## V2AlC MAX phase (P63/mmc), element: Al
r2SCAN, harmonic results
lowest zone-center optical phonon frequency from r2SCAN (imaginary modes shown as negative): 112 cm⁻¹
maximum Γ-point phonon frequency ω_max (r²SCAN, no non-analytic term correction): 700 cm⁻¹
r2SCAN frequency of the softest cell-doubling mode (imaginary shown as negative): 69 cm⁻¹
frequency of the leading phonon instability in r²SCAN (negative, 0 if no mode is unstable): 0 cm⁻¹
maximum phonon frequency (r2SCAN): 726 cm⁻¹
r2SCAN phonon frequency averaged over all modes: 376 cm⁻¹

## Ti3AlN (P4/mbm), no spin
r²SCAN results
computed Eg: 0.00 eV